DFT results

compound, symmetry, functional, G [GPa], modulus of elasticity in tension [GPa], transverse contraction ratio, ρ [g/cm3], K [GPa], elastic anisotropy index Aᵁ
Ba5AuAs, P2_1/m, r²SCAN+rVV10, 5.5, 14.0, 0.28, 4.63, 9.5, 2.5
Ba2CrNbO6, P63/mmc, r²SCAN+U, 91.4, 228, 0.25, 6.35, 149, 0.02
TaNb6Al, Pm-3, r2SCAN meta-GGA, 67.0, 178, 0.33, 8.88, 175, 0.01
Ta3Te4, C2/m, r2SCAN meta-GGA, 46.9, 116, 0.24, 10.3, 72.8, 0.58
IrAgZn4, C2/m, r2SCAN meta-GGA, 36.9, 101, 0.37, 10.8, 125, 4.4
Mg2FeWO6, P21/c, r²SCAN+U, 71.5, 184, 0.29, 6.05, 139, 0.40
ScZr3, P6_3/mmc, r2SCAN meta-GGA, 46.6, 118, 0.27, 5.61, 85.2, 0.11
CaIrZnIn, C2/m, r2SCAN meta-GGA, 25.9, 68.5, 0.32, 8.19, 61.5, 1.4
LaNiGa2Al4, P4/mmm, r2SCAN meta-GGA, 69.8, 169, 0.21, 5.14, 96.6, 0.05
Zr2TaRu5Si2, P4/mbm, r2SCAN meta-GGA, 107, 278, 0.30, 9.96, 235, 0.64
lutetium thiophosphate, P2_1/c, r²SCAN+rVV10, 14.1, 35.7, 0.27, 4.04, 22.2, 3.3
CeCr2B6, Immm, r2SCAN meta-GGA, 216, 503, 0.16, 6.19, 248, 0.14
DyRh2B2C, I4/mmm, r2SCAN meta-GGA, 54.5, 151, 0.38, 9.12, 216, 2.6
CaMg3Ni, Cmmm, r2SCAN meta-GGA, 23.9, 60.4, 0.27, 2.57, 42.6, 1.0
Cu2InBS4, I-4, r2SCAN meta-GGA, 39.0, 103, 0.31, 4.53, 91.9, 0.52
La2Pd4GeSi3, P-4m2, r2SCAN meta-GGA, 47.0, 125, 0.33, 7.66, 125, 0.77